With r2SCAN, we obtain for a substrate-free layer, 1.28 nm thick, parallel to the (100) plane of NiSi (nickel monosilicide) (Pnma) (20 atomic layers thick, terminated on each side by Si 0.87 Å above the next Ni plane before relaxation, ordered top-side F adsorption at 5.4×10¹⁴ atoms/cm²) (remark: not checked against measurements) a surface binding energy per adsorbed F atom with respect to ½ F2 (negative if favourable, not ZPE-corrected) of -4.39 eV.

With PBEsol on rescaled r2SCAN geometries, we obtain for a free-standing 0.65 nm thick (0001) film of Os (P63/mmc) (3 atomic layers, with 7.7 F atoms/nm² adsorbed in an ordered layer on the top face) (remark: not checked against measurements) a surface binding energy per adsorbed F atom with respect to ½ F2 (negative if favourable, not ZPE-corrected) of -2.90 eV.